First-principles data

Calculations on the CO adsorbate on a Sc/Si-terminated ScSi(010) slab (bulk axes c < a < b) with detailed balance with unit sticking on RPBE//rev-vdW-DF2 (remark: the same calculation in rev-vdW-DF2 missed its lab check on binding energies; the program warned about an electronic state) yield a log10 of the desorption rate constant in s⁻¹ (200 °C) of 4.4, a log10 of the desorption rate constant in s⁻¹ (300 °C) of 6.4 and a log10 of the desorption rate constant in s⁻¹ (400 °C) of 7.8.
With PBEsol + Landauer transport, we obtain for the C54 TiSi$_{2}$ (131) twin boundary with Ti substituting for Si (coverage of 1.37 solute atoms per nm², with c the longest axis and a the shortest) (remark: the same calculation in r2SCAN missed its lab check on pure metals' clean boundaries; may not be converged) a specific resistance added to the clean boundary's of -0.030 fΩ m², a specific resistance of 1.89 fΩ m², a mean electron reflection probability of 54.1 % and a Landauer conductance per area of 0.2858 ×10¹⁵ S/m².
With ωB97M-V//ωB97X-D3(BJ), we obtain for gaseous MoCp2H2 (name: bis(cyclopentadienyl)dihydridomolybdenum) a Mo 4d share of the orbital emptied by vertical ionization of 80 %, a C 2p share of the orbital emptied by vertical ionization of 17 % and a root-mean-square radius of the orbital emptied by vertical ionization of 1.5 Å.
Calculations on an In atom (neighbours O at 2.10, 2.12, 2.13, 2.14 and 2.18 Å; nearest metal Zn at 2.97 Å; 2.17 Å from the defect) at an O vacancy (charge +2; the missing O was bonded to 3 In; nearest metals In at 2.2 Å, In at 2.9 Å, In at 3.0 Å, Zn at 3.1 Å and Ga at 3.6 Å) in amorphous In-Ga-Zn oxide (In:Ga:Zn = 2:1:2) with r²SCAN (remark: not checked against measurements; a learned potential made the glass; without the cell's charged background, about 0.2 eV higher per unit of positive charge; with the core hole its sign may differ) yield an initial-state In 1s binding-energy shift (relative to its element's mean in the defect-free film) of 0.43 eV and an initial-state In 1s binding-energy shift (relative to the same atom without the defect) of 0.66 eV.
Calculations on an In atom (bonded to 6 O; 3.71 Å from the defect) at an O vacancy holding one H (charge +1; as H on metal; the missing O was bonded to 1 In and 2 Ga; nearest metals Ga at 1.8 Å, Ga at 2.2 Å, In at 2.5 Å, Ga at 2.8 Å and In at 3.6 Å) in amorphous InGaO_x (In/Ga = 1/1) with r²SCAN (remark: such values missed their lab check, which had only other elements; a learned potential made the glass) yield a quadrupole coupling C_Q of ¹¹⁵In of 69 MHz and a field-gradient asymmetry η of 0.53.
Calculations on the reaction of [Ru(NO$_{3}$)(H$_{2}$O)$_{5}$]²⁺ with NO$_{3}$⁻ in water to give [Ru(NO$_{3}$)$_{2}$(H$_{2}$O)$_{4}$]⁺ and H$_{2}$O (ligand, in any protonation state: nitrate) with r²SCAN-D4/SMD//B3LYP-D4 with 12 explicit outer waters (remark: the same calculation in ωB97M-V/SMD missed its lab check; the method's mean absolute error on like measurements is 1.9 log units) yield a log10 of the binding constant at 25 °C of -0.5.
With HSE06-D3(BJ)//r²SCAN+rVV10, we obtain for MoCl5 adsorbed on a full inhibitor layer of butylphosphonic acid (bound by BuPO3H2 + OH* → PC4H10O3* + H2O; 1.4 per nm²) on amorphous WO$_{3}$ surface bearing 4.1 OH groups per square nanometer, a model of the native oxide on W metal (slab cell with a surface area of 1.46 nm²) (remark: not checked against measurements; one patch of a glass that a learned potential made) a molecular adsorption energy (negative if bound) of -1.24 eV.
Calculations on an O atom (bonded to Mo, and to Hf of the surface) of intact adsorbed MoO2Cl2 on F-terminated monoclinic HfO$_{2}$(001) (7.6 bridging F/nm²) (surface concentration Γ = 0.95 nm⁻²) with PBEsol ΔSCF on r²SCAN+rVV10 geometries (remark: not checked against measurements; one of several forms of this termination; the surface is metastable, as it has a lower form; partly dissociated, with a bond stretched by over 18%) yield a core-level O 1s binding-energy shift (relative to O bonded to Mo in gaseous MoO2Cl2) of -1.52 eV.
With r²SCAN+rVV10, we obtain for wurtzite GaN co-doped with Zn on 8.33% of cation sites and O on 8.33% of anion sites (fully relaxed, one Ga$_{44}$Zn$_{4}$N$_{44}$O$_{4}$ SQS, lowest unconstrained polarization switching pathway found for 48 f.u.) a volume per cation site (at the transition state) of 23.26 Å³, a c/a ratio (at the transition state) of 1.644 and a theoretical band gap (at the transition state) of 1.93 eV.
With ωB97M-V/SMD//B3LYP-D4, we obtain for the intermediate in the aqueous cleavage of the Si-O bond of Si(CH3)(OH)2-OSiH3 (a cluster model of a low-k organosilicate) by H3PO4 with H3O⁺ (3 further explicit waters, etchant at 1 mol/L, its parts already together, associative path; at this point: adduct) a Si-O Wiberg bond order (bond to the leaving group) of 0.61, an intrinsic atomic orbital charge on the central Si of 1.78 e and an intrinsic atomic orbital charge on the leaving O of -1.04 e.
Calculations on the gas-phase reaction CoCp(CO) + Si(CH3)(OSiH3)3 → Co(Si(OSiH3)3)(CH3)Cp(CO) (second reactant: a molecular model of a methyl; surface modeled: a low-k organosilicate) with ωB97X-D3(BJ) (remark: another of the model's groups binds in the highest saddle, which may lie too low) yield an activation entropy at 298 K and 1 bar (from separated reactants, singlet path) of -237.1 J/(mol K) and a zero-point contribution to the activation enthalpy (from separated reactants, singlet path) of 9.0 kJ/mol.
Calculations on the etch step *AlF + HF(g) → *AlF-F + H (on 1 O) (HF splitting its H-F bond) on a-Al$_{2}$O$_{3}$ with F at an areal density of 7.2 × 10¹⁴ cm⁻² (at a site with one Al that starts bonded to F at 1.78, O at 1.80, O at 1.88, O at 1.88 and O at 1.88 Å, 1.11 nm² cell) with r²SCAN+rVV10 (remark: not checked against measurements; one patch of a glass that a learned potential made; one site of one small amorphous model; the surface is metastable, as it has a lower form) yield an adsorption energy before reaction (negative if bound) of -1.01 eV.
Calculations on the reaction OH* + AcOH → OAc* + H2O (AcOH = acetic acid) on methylated a-SiO$_{2}$ (SiOCH model) with 2.8 Si-CH$_{3}$ and 1.4 OH per nm² (1.45 nm² supercell, gas pressure 10 Pa) with transition-state theory on ωB97M-V//r²SCAN+rVV10 (remark: r2SCAN+rVV10 missed its lab check on sticking probabilities; a lower, reacted state exists; one patch of a glass that a learned potential made; the slab may have a lower form) yield a log10 of the net rate per site in s⁻¹, ignoring competing reactions (150 °C) of -2.2, a log10 of the net rate per site in s⁻¹, ignoring competing reactions (250 °C) of -2.0, a log10 of the net rate per site in s⁻¹, ignoring competing reactions (350 °C) of -1.9 and a log10 of the net rate per site in s⁻¹, ignoring competing reactions (450 °C) of -1.8.
With r²SCAN + spin-orbit coupling + Boltzmann transport with a constant mean free path, we obtain for Sr$_{5}$Sn$_{3}$ in I4/mcm, No. 140 (r²SCAN geometry) (remark: the same calculation in r2SCAN missed its lab check; the structure isn't fully relaxed; its Fermi surface is small, so slight doping could change this greatly) an apparent carrier density from the size of the mean Hall coefficient at 295 K of 0.0755 ×10²² cm⁻³ and a Hall mobility at 295 K per nm of mean free path of 2.85 cm²/(V s).
Calculations on an O vacancy close to the interface between SiO$_{2}$ and the underlying Si$_{3}$N$_{4}$ (interface 1, depth 0.4 Å into a-SiO$_{2}$, first shell of 2 Si, Fermi energy at the a-Si$_{3}$N$_{4}$ VBM, molecular O$_{2}$ as reference) with HSE06 (remark: one site in one model; the carrier is trapped on other atoms nearby; not checked against measurements) yield a formation energy (charge -1) of 8.46 eV and a formation energy (charge -2) of 12.27 eV.
With r²SCAN, we obtain for an O atom (neighbours In at 2.07 Å (which has 6 O), In at 2.07 Å (4 O), In at 2.17 Å (6 O); 3.09 Å from the defect) at an O vacancy (charge +1; the missing O was bonded to 1 In, 1 Ga and 2 Zn; nearest metals Ga at 1.9 Å, In at 2.2 Å, Zn at 2.4 Å, Zn at 2.6 Å and Ga at 3.4 Å) in amorphous InGaZnO4 (cooled at 270 K/ps) (remark: not checked against measurements; a learned potential made the glass; this form is never the stable one in HSE06) an isotropic ¹⁷O hyperfine coupling of -36.0 MHz, a principal ¹⁷O hyperfine value (smallest in size) of -26.8 MHz, a principal ¹⁷O hyperfine value (middle in size) of -27.5 MHz and a principal ¹⁷O hyperfine value (largest in size) of -53.8 MHz.
With r²SCAN, we obtain for an O atom (bonded to 1 Ga and 3 Zn; 3.84 Å from the defect) at interstitial H (charge -1; as H on metal; nearest metals Zn at 1.7 Å, Zn at 1.8 Å, Ga at 2.2 Å, Zn at 2.9 Å and Zn at 3.1 Å) in amorphous phase of In-Ga-Zn-O with 1:1:2 cation stoichiometry (remark: such values missed their lab check; a learned potential made the glass; usually not the lowest form at this charge; includes a lasting rearrangement of the glass) a quadrupole coupling C_Q of ¹⁷O of 2.18 MHz and a field-gradient asymmetry η of 0.59.
With r²SCAN+rVV10, we obtain for the reaction Hf* + 4 F* + 3 CH4(g) → Hf vacancy + HfF(CH3)3(g) + 3 HF(g) at a top Hf atom (originally bonded to 6 F) on (100) surface of HfF$_{4}$ (A = 1.52 nm² per surface cell) (remark: this method missed its lab check on which materials etch) an overall reaction energy per atom removed of 10.88 eV.
With PBE0-D3(BJ), we obtain for the gas-phase reaction BH2(SiH3) → BH(SiH3) + H a B-H distance to the leaving ligand in the reactant of 1.195 Å, a total Wiberg-Mayer bond order to the leaving ligand of 0.99, a relaxed force constant of the bond that breaks of 373 N/m, a Bader charge on the leaving ligand in the reactant of -0.62 e and an electronic dissociation energy to unrelaxed fragments of 436 kJ/mol.
Calculations on Br$_{2}$ on a Si(100)-(2×1) slab whose dimer atoms each carry one Cl (molecular adsorption, coverage 0.85 nm⁻²) with r²SCAN+rVV10 yield a net Bader charge on the adsorbate of 0.01 e and a vacuum level shift on adsorption of 0.03 eV.
With ωB97M-V//ωB97X-D3(BJ), we obtain for the gas-phase dissociation Te(NMe2)⁺ → Te + NMe2⁺ (remark: not checked against measurements; spin-contaminated; a ground state's spin is unsure; the ion is taken intact, though it has a lower isomer) a dissociation energy at 0 K of 3.14 eV.
With PBE0-D3(BJ)//ωB97X-D3(BJ), we obtain for gaseous CF2=CH (name: 2,2-difluorovinyl radical) (remark: a ground state's spin is unsure) an adiabatic ionization energy of 10.10 eV.
Calculations on a Zn atom (bonded to 5 O; 3.90 Å from the defect) at an O vacancy holding two H (charge +2; as one H on metal and a hydroxyl; the missing O was bonded to 1 In and 3 Zn; nearest metals Zn at 1.8 Å, In at 2.0 Å, Zn at 2.4 Å, Zn at 2.4 Å and In at 3.6 Å) in amorphous phase of In-Ga-Zn-O with 5:1:6 cation stoichiometry with HSE06 on r²SCAN geometries (remark: such values missed their lab check; a learned potential made the glass; includes a lasting rearrangement of the glass) yield a quadrupole coupling C_Q of ⁶⁷Zn of -7.8 MHz.
Calculations on the etch step (*Si)2(*SiH)GeH + H2O2(g) → (*Si)(*SiH)GeH(OH) + *Si(OH) (H2O2 breaking the Ge-Si back bond) on H-terminated Si$_{0.5}$Ge$_{0.5}$(100)-(2×1) surface with one H per dimer atom (site with one Ge atom initially bonded to one H (1.54 Å) and three Si (2.40, 2.41, 2.44 Å), 1.22 nm² surface cell) with ωB97M-V//r²SCAN+rVV10 (remark: not checked against measurements; one random arrangement of the alloy) yield an adsorption energy before reaction (negative if bound) of -0.31 eV and a reaction energy (from the separated reactants to the product) of -3.56 eV.
With PBEsol + a Boltzmann size-effect model, we obtain for LuPdAl in P$\bar{6}$2m, No. 189 (single-crystalline, (10$\bar{1}$0) top surface, I ∥ [0001], specularity parameter p = 0 at all surfaces) (remark: not checked against measurements; its bulk resistivity comes from a calculation that missed its lab check; the lattice has imaginary phonons at 295 K in one or more functionals) a thin-film resistivity at 295 K (5 nm thick) of 19.6 μΩ cm, a thin-film resistivity at 295 K (10 nm thick) of 18.1 μΩ cm and a thin-film resistivity at 295 K (20 nm thick) of 17.3 μΩ cm.
With transition-state theory on PBE0-D3(BJ) with Lindemann falloff, we obtain for the gas-phase reaction Zr(N(CH3)2)3Cp → Zr(CH3NCH2)(N(CH3)2)Cp + HN(CH3)2 (remark: the same calculation in ωB97M-V missed its lab check on main-group rates; the saddle lies below the separated products) a log10 of the rate constant in s⁻¹ (300 °C, in 100 Pa of N2) of 0.6.
Calculations on the reaction Co(CH3CH(CH3)NCHCNCH(CH3)CH3)(iPr-dad)* → Co(iPr-dad)* + CH3CH(CH3)NCHCNCH(CH3)CH3* on Si-terminated CoSi2(111) (iPr-dad: 1,4-diisopropyl-1,4-diazabutadiene) with harmonic transition-state theory on RPBE//rev-vdW-DF2 (remark: the barrier may be too low, as DFT didn't follow the whole path; the barrier may be far too high, as the path may not begin at the reactant's lowest pose; DFT didn't follow the whole path) yield a log10 of the backward rate constant in s⁻¹ (300 °C, per site at unit coverages) of -7.0.
Calculations on the reaction Mn(CH3)* + Cl* + CH4(g) → Mn(CH3)2* + HCl(g) at a top Mn atom (originally bonded to 5 Cl) on (10$\bar{1}$4) surface of MnCl$_{2}$ (A = 1.58 nm² per surface cell) with ωB97M-V//r²SCAN+rVV10 (remark: not checked against measurements; a state may be metastable) yield a reaction energy of the ligand's uptake of 2.70 eV.
With r²SCAN, we obtain for the asymmetric 67° grain boundary (-4 7 -1)/(1 -6 13) in C11b MoSi2 a radius of the largest interstitial hole, to the nearest nucleus of 2.15 Å.
With DLPNO-CCSD(T)/CBS//B3LYP-D4 plus ωB97M-V/SMD solvation, we obtain for the neutral hydrolysis of the Ge–H bond of SiGe in aqueous media (cluster model: GeH(SiH$_{3}$)$_{2}$–H) (model with 3 extra explicit waters, reacting directly in pure water without forming an adduct) (remark: this method missed its lab check) a Gibbs energy of the reactant complex relative to the separated reactants (25 °C) of 23.9 kJ/mol, a Gibbs energy of the transition state relative to the separated reactants (Ge-O forms, Ge-H breaks and 4 H transfers, 25 °C) of 210.4 kJ/mol and a Gibbs energy of the product complex relative to the separated reactants (25 °C) of 33.3 kJ/mol.
With harmonic transition-state theory on RPBE//rev-vdW-DF2, we obtain for the dissociation of adsorbed HCOOH into adsorbed HCOO and H on F-precovered Ir(111) (11.6 F atoms per nm²) (lateral cell area: 1.03 nm²) (remark: the barrier may be too high, as the path starts above the reactants' lowest state; any barrier to entering the layer is left out) a log10 of the reaction probability per collision from the gas (300 °C, if the layer doesn't block it) of -7.6.
Calculations on a ferroelectric o-phase (Pca21) Hf$_{0.5}$Zr$_{0.5}$O$_{2}$ (111) layer between two grounded Ru (0001) contacts (single-domain ordered-alloy slab with 6 cation planes, hexagonal close-packed ruthenium strained to match it, abrupt contacts, P = 0 for cubic fluorite, oxygen excess of 1/4 per outermost cation at the top contact, P directed away from it) with PBEsol on r²SCAN+rVV10 geometries (remark: not checked against measurements) yield a shift of the top interface's electron barrier from the stoichiometric interface's of 0.09 eV.